Simulation summary

Calculations on Zr3RhCu2Al3 (P-62m, hexagonal) with MACE-MPA-0 (machine-learned potential) yield a heat of formation of -0.6 eV per atom.